formula & case & functional & remark & ¹⁷O NMR quadrupolar coupling parameter C_Q [MHz] & electric field gradient asymmetry parameter \\
\hline
a-InGaZnO$_4$ obtained at a quenching rate of 270 K ps⁻¹ & O atom (neighbours Ga at 1.83 Å (which has 4 O), Zn at 2.07 Å (4 O), Zn at 2.07 Å (3 O), In at 2.14 Å (6 O); 3.06 Å from the defect) at an O vacancy (charge +2; the missing O was bonded to 1 In, 1 Ga and 1 Zn; nearest metals Zn at 2.1 Å, In at 2.5 Å, Ga at 3.0 Å, Ga at 3.1 Å and Ga at 3.5 Å) & r2SCAN & such values missed their lab check; a learned potential made the glass; the sign means little, as η is near 1 & 2.52 & 0.95 \\